Hg7Zn24GeSe32 in Cm; HSEsol; cell volume per atom 24 Å³ per atom
S7 Sc5 in C2/m, No. 12; PBEsol; net spin moment 0.0 Bohr magnetons per atom